{"compound": "Ca4AgZn", "space_group": "P4/mmm", "method": "DFT (LDA)", "electronic density of states near the Fermi level (within about 0.2 eV) [states/eV per atom]": 0.903}
{"compound": "KAgO2", "space_group": "C2/m", "method": "hybrid DFT (HSE06)", "avg. NN distance at the K site (6 neighbors) [Å]": 2.737}
{"compound": "Mn4SSeTe2", "space_group": "R3m", "method": "PET-OMat-S (machine-learned potential)", "remark": "without LO-TO splitting", "highest phonon wavenumber at q = 0 (without LO–TO splitting) [cm^-1]": 268}
{"compound": "Nb3Bi", "space_group": "Pm-3n", "method": "DFT (r2SCAN)", "Voigt-Reuss-Hill Poisson ratio ν_VRH": 0.314, "polycrystalline longitudinal sound velocity [km s⁻¹]": 5.000, "polycrystalline transverse sound velocity [km s⁻¹]": 2.602, "Debye temperature derived from elastic moduli [K]": 323.9}
{"compound": "MgCdZn3O5", "space_group": "Imm2", "method": "DFT-PBEsol", "remark": "without LO-TO splitting", "highest phonon wavenumber at q = 0 (without LO–TO splitting) [cm^-1]": 581}
{"compound": "Zr3N4", "space_group": "Fd-3m", "method": "DFT (r2SCAN)", "lowest ω_opt(Γ) (< 0 if imaginary) [cm^-1]": 77.95}
{"compound": "rhombohedral LaAlO3", "space_group": "R-3c", "system": "-4.5% biaxial strain in the (0001) plane", "experimental value": "unstrained LaAlO3 (rhombohedral, R-3c): static permittivity = 23.7 (polycrystal, orientational average, capacitance)", "method": "SG4", "εs": 25.5}
{"compound": "Ta2ZrWC2", "space_group": "P3m1", "method": "MACE-MPA-0 (machine-learned potential)", "enthalpy of formation [eV per atom]": -0.45}
{"compound": "Ca4Pt2FeNiN2", "space_group": "I4/mmm", "system": "(001)-plane biaxial strain: +1.6%", "method": "MACE-MPA-0 (machine-learned potential)", "remark": "without LO-TO splitting", "highest phonon wavenumber at q = 0 (without LO–TO splitting) [cm^-1]": 785}
{"compound": "KNa2POS3", "space_group": "Cm", "system": "(001)-plane biaxial strain: +3%", "method": "DFT (r2SCAN)", "remark": "without LO-TO splitting", "highest phonon wavenumber at q = 0 (without LO–TO splitting) [cm^-1]": 1023}
{"compound": "HfTaNbC3", "space_group": "Imm2", "system": "uniaxial strain ∥ [100]: -1%", "method": "DFT-PBEsol", "electronic density of states near the Fermi level (within about 0.2 eV) [states/eV per atom]": 0.297, "strain energy per atom [meV per atom]": 1.812, "uniaxial tensile stress (negative in compression) [GPa]": -5.138}
{"compound": "SnPtS2Se2", "space_group": "Cm", "method": "vdW-DF-cx", "remark": "doubtful: it includes the strain energy of another functional's geometry", "enthalpy of formation [eV per atom]": -0.51}
{"compound": "CdMg2STe2", "space_group": "C222", "method": "DFT (r2SCAN)", "ρ_calc [g/cm³]": 4.585, "mean NN distance [Å]": 2.698, "cell length a [Å]": 4.437, "b [Å]": 7.207, "c-axis lattice parameter [Å]": 10.15, "avg. NN distance at the Mg site (4 neighbors) [Å]": 2.696}
{"compound": "BeAg2SiS4", "space_group": "I-4", "method": "EV93", "calculated band gap Eg [eV]": 2.79}
{"compound": "Cu5Mg", "space_group": "R32", "method": "DFT-PBEsol", "volume per atom [Å³/atom]": 12.3}
{"compound": "Sr4ZnCdP2As2", "space_group": "Pm", "method": "DFT (r2SCAN)", "cell length a [Å]": 7.672, "b [Å]": 4.272, "c-axis lattice parameter [Å]": 9.218, "ρ_calc [g/cm³]": 4.247, "mean NN distance [Å]": 2.652, "conventional unit-cell parameter β [°]": 106.7}
{"compound": "Pd3AuZn4", "space_group": "P4/mmm", "method": "PET-MAD-S 1.6 (machine-learned potential)", "elastic constant C44 [GPa]": 67.19, "Voigt-Reuss-Hill Poisson ratio ν_VRH": 0.390, "polycrystalline longitudinal sound velocity [km s⁻¹]": 3.835, "polycrystalline transverse sound velocity [km s⁻¹]": 1.630, "Debye temperature derived from elastic moduli [K]": 225.5}
{"compound": "Li2AuH5", "space_group": "I4mm", "method": "hybrid DFT (HSE06)", "enthalpy of formation [eV per atom]": -0.10}
{"compound": "BaSrSc2Se6", "space_group": "Cm", "method": "MACE-MPA-0+D3(BJ) (machine-learned potential)", "volume per atom [Å³/atom]": 28.1}
{"compound": "LaIr2Zn2", "space_group": "I4/mmm", "method": "DFT (r2SCAN)", "bulk resistivity × MFP, c direction [10⁻¹⁶ Ω m²]": 14.91}
{"compound": "IrCoNi2Si2", "space_group": "P4mm", "system": "in the unit cell of IrPdNi2Si2", "method": "DFT (r2SCAN)", "remark": "without LO-TO splitting", "highest phonon wavenumber at q = 0 (without LO–TO splitting) [cm^-1]": 445}
{"compound": "GaAlB2N4", "space_group": "Amm2", "system": "(001)-plane biaxial strain: -0.75%", "method": "PET-OMat-S (machine-learned potential)", "lowest ω_opt(Γ) (< 0 if imaginary) [cm^-1]": 190.0}
{"compound": "BaPd2Sb", "space_group": "R-3m", "method": "hybrid DFT (HSE06)", "lowest ω_opt(Γ) (< 0 if imaginary) [cm^-1]": 49.35}
{"compound": "Ta2V3Cr", "space_group": "R-3m", "system": "in the unit cell of Zr2V3Cr", "method": "DFT (r2SCAN)", "lowest ω_opt(Γ) (< 0 if imaginary) [cm^-1]": 130.7}